Compound; Case; Method; Remark; Core-level C 1s binding-energy shift (relative to C bonded to 3 C and Hf in gaseous Hf(MeCp)2Me(OMe)) [eV]
OH-terminated m-HfO2(-111) (terminal OH: 2.3 nm⁻², bridging OH: 2.3 nm⁻²); "C atom (in C13H17HfO; bonded to 3 C and Hf; one of 2 alike) of the adsorbed product of the step O-H* + Hf(MeCp)2Me(OMe) → O-Hf(MeCp)2(OMe)* + CH4, coverage 0.76 per nm²"; r2SCAN ΔSCF on r2SCAN+rVV10 geometries; "not checked against measurements; the product may have lower forms"; -0.07